Computed values

formula  case  method  remark  result
the transition state for diffusion of Cl into the Al-terminated RuAl(100) surface  1.4 Cl atoms/nm², between its most stable site up to 2.15 Å deep and that 2.15 to 4.3 Å deep  rev-vdW-DF2  the saddle leads to a state with a displaced host atom  height of Cl relative to the top atomic plane of the clean surface -2.80 angstrom; nearest-neighbor Cl–Ru distance 2.20 angstrom; nearest-neighbor Cl–Al distance 2.20 angstrom; Bader effective charge of Cl -0.83 e
Cl in place of one Ir atom 2.2 Å below the stepped Ir(211) surface  Cl relaxes off the site  rev-vdW-DF2  metastable, as the impurity lies over 1 eV lower away from the site  height of Cl relative to the top atomic plane of the clean surface -2.10 angstrom; Δr(Cl) relative to the lattice site 0.86 angstrom; nearest-neighbor Cl–Ir distance 2.29 angstrom; Bader effective charge of Cl -0.26 e; largest host-lattice atomic displacement u<sub>max</sub> 0.38 angstrom
Cl in place of one Si atom in the top plane of the Si/Ti-terminated C54-TiSi2(131) surface  lattice parameters a < b < c, Cl moves off the lattice site on relaxation  rev-vdW-DF2  -  height of Cl relative to the top atomic plane of the clean surface 1.51 angstrom; Δr(Cl) relative to the lattice site 2.17 angstrom; nearest-neighbor Cl–Ti distance 2.41 angstrom; Bader effective charge of Cl -0.67 e; largest host-lattice atomic displacement u<sub>max</sub> 0.14 angstrom
stepped Mo(321) with one Mo atom at a depth of 2.3 Å replaced by Cl  -  rev-vdW-DF2  -  height of Cl relative to the top atomic plane of the clean surface -2.25 angstrom; Δr(Cl) relative to the lattice site 0.40 angstrom; nearest-neighbor Cl–Mo distance 2.35 angstrom; Bader effective charge of Cl -0.72 e; largest host-lattice atomic displacement u<sub>max</sub> 0.15 angstrom
substitutional Cl impurity at a lattice site 2.3 Å beneath the (10-11) surface of Ru  -  rev-vdW-DF2  -  height of Cl relative to the top atomic plane of the clean surface -2.87 angstrom; Δr(Cl) relative to the lattice site 0.60 angstrom; nearest-neighbor Cl–Ru distance 2.33 angstrom; Bader effective charge of Cl -0.42 e; largest host-lattice atomic displacement u<sub>max</sub> 0.08 angstrom
substitutional Cl at the Co site 0.7 Å below the Si-terminated CoSi<sub>2</sub>(111) surface  -  rev-vdW-DF2  metastable, as the impurity lies over 1 eV lower away from the site  height of Cl relative to the top atomic plane of the clean surface -0.27 angstrom; Δr(Cl) relative to the lattice site 0.41 angstrom; nearest-neighbor Cl–Si distance 2.58 angstrom; Bader effective charge of Cl -0.67 e; largest host-lattice atomic displacement u<sub>max</sub> 0.95 angstrom
substitutional Cl impurity at a lattice site 4.6 Å beneath the (110) surface of Ta  off-site relaxation of Cl  rev-vdW-DF2  -  height of Cl relative to the top atomic plane of the clean surface -5.16 angstrom; Δr(Cl) relative to the lattice site 0.82 angstrom; nearest-neighbor Cl–Ta distance 2.53 angstrom; Bader effective charge of Cl -0.90 e; largest host-lattice atomic displacement u<sub>max</sub> 0.09 angstrom
transition state of chlorine in-diffusion at the silicon-terminated NiSi<sub>2</sub>(111) surface  2.0 Cl atoms per nm², between the lowest-energy site up to 2.58 Å below the surface and the lowest-energy site 2.58–5.16 Å below it  rev-vdW-DF2  a whole plane shifted sideways, so it may depend on the slab's size  height of Cl relative to the top atomic plane of the clean surface -2.87 angstrom; nearest-neighbor Cl–Si distance 2.14 angstrom; nearest-neighbor Cl–Ni distance 2.16 angstrom; Bader effective charge of Cl -0.89 e
one Cl-for-Si substitution 2.5 Å deep in tetragonal MoSi<sub>2</sub>(112) with Si termination  -  rev-vdW-DF2  metastable, as a structure with a displaced host atom lies lower  height of Cl relative to the top atomic plane of the clean surface -2.43 angstrom; Δr(Cl) relative to the lattice site 0.06 angstrom; nearest-neighbor Cl–Mo distance 2.53 angstrom; nearest-neighbor Cl–Si distance 2.68 angstrom; Bader effective charge of Cl -0.66 e; largest host-lattice atomic displacement u<sub>max</sub> 0.42 angstrom
chlorine replacing one silicon atom in the topmost atomic plane of the cobalt/silicon-terminated (100) surface of CoSi  off-site relaxation of Cl  rev-vdW-DF2  -  height of Cl relative to the top atomic plane of the clean surface 1.05 angstrom; Δr(Cl) relative to the lattice site 1.43 angstrom; nearest-neighbor Cl–Co distance 2.24 angstrom; Bader effective charge of Cl -0.50 e; largest host-lattice atomic displacement u<sub>max</sub> 0.10 angstrom
substitutional Cl at the Al site 4.2 Å below the Al/Ni-terminated NiAl(110) surface  -  rev-vdW-DF2  -  height of Cl relative to the top atomic plane of the clean surface -3.87 angstrom; Δr(Cl) relative to the lattice site 0.35 angstrom; nearest-neighbor Cl–Ni distance 2.40 angstrom; nearest-neighbor Cl–Al distance 2.67 angstrom; Bader effective charge of Cl -0.64 e; largest host-lattice atomic displacement u<sub>max</sub> 0.15 angstrom
stepped Rh(211) with one Rh atom at a depth of 2.2 Å replaced by Cl  off-site relaxation of Cl  rev-vdW-DF2  metastable, as the impurity lies over 1 eV lower away from the site  height of Cl relative to the top atomic plane of the clean surface -1.36 angstrom; Δr(Cl) relative to the lattice site 0.95 angstrom; nearest-neighbor Cl–Rh distance 2.23 angstrom; Bader effective charge of Cl -0.31 e; largest host-lattice atomic displacement u<sub>max</sub> 0.27 angstrom
Cl in place of one Si atom 5.4 Å below the Sc-terminated ScSi(010) surface  axes c < a < b  rev-vdW-DF2  run without spin, though it may be magnetic  height of Cl relative to the top atomic plane of the clean surface -4.61 angstrom; Δr(Cl) relative to the lattice site 0.78 angstrom; nearest-neighbor Cl–Sc distance 2.36 angstrom; Bader effective charge of Cl -0.98 e; largest host-lattice atomic displacement u<sub>max</sub> 0.38 angstrom
substitutional Cl on one Al site 4.0 Å below the Al-terminated Al<sub>3</sub>Ti(110) surface  -  rev-vdW-DF2  -  height of Cl relative to the top atomic plane of the clean surface -3.96 angstrom; Δr(Cl) relative to the lattice site 0.00 angstrom; nearest-neighbor Cl–Ti distance 2.48 angstrom; nearest-neighbor Cl–Al distance 2.99 angstrom; Bader effective charge of Cl -0.99 e; largest host-lattice atomic displacement u<sub>max</sub> 0.23 angstrom
Cl in place of one Si atom in the top plane of the Si-terminated PtSi(011) surface  axes b < a < c, Cl relaxes off the site  rev-vdW-DF2  metastable, as the impurity lies lower away from the site  height of Cl relative to the top atomic plane of the clean surface 1.07 angstrom; Δr(Cl) relative to the lattice site 2.03 angstrom; nearest-neighbor Cl–Pt distance 2.46 angstrom; Bader effective charge of Cl -0.43 e; largest host-lattice atomic displacement u<sub>max</sub> 0.29 angstrom
Cl_Sc in Al<sub>3</sub>Sc(111) (Al/Sc-terminated, site depth 0.2 Å)  off-site relaxation of Cl  rev-vdW-DF2  -  height of Cl relative to the top atomic plane of the clean surface 1.46 angstrom; Δr(Cl) relative to the lattice site 2.35 angstrom; nearest-neighbor Cl–Al distance 2.38 angstrom; Bader effective charge of Cl -0.90 e; largest host-lattice atomic displacement u<sub>max</sub> 0.21 angstrom
Cl in place of one Ir atom 4.4 Å below the Al/Ir-terminated IrAl(110) surface  -  rev-vdW-DF2  -  height of Cl relative to the top atomic plane of the clean surface -4.16 angstrom; Δr(Cl) relative to the lattice site 0.61 angstrom; nearest-neighbor Cl–Al distance 2.37 angstrom; nearest-neighbor Cl–Ir distance 2.54 angstrom; Bader effective charge of Cl -0.99 e; largest host-lattice atomic displacement u<sub>max</sub> 0.23 angstrom
atomic Cl adsorbate on the Cu(111) slab  2.0 × 10¹⁴ Cl atoms/cm², lowest-energy position  rev-vdW-DF2  -  height of Cl relative to the top atomic plane of the clean surface 1.89 angstrom; nearest-neighbor Cl–Cu distance 2.39 angstrom; Bader effective charge of Cl -0.50 e
Cl in place of one Ti atom 2.2 Å below the TiN(100) surface  off-site relaxation of Cl  rev-vdW-DF2  metastable, as the impurity lies over 1 eV lower away from the site  height of Cl relative to the top atomic plane of the clean surface -2.58 angstrom; Δr(Cl) relative to the lattice site 0.80 angstrom; nearest-neighbor Cl–N distance 2.20 angstrom; nearest-neighbor Cl–Ti distance 2.30 angstrom; Bader effective charge of Cl -0.41 e; largest host-lattice atomic displacement u<sub>max</sub> 0.54 angstrom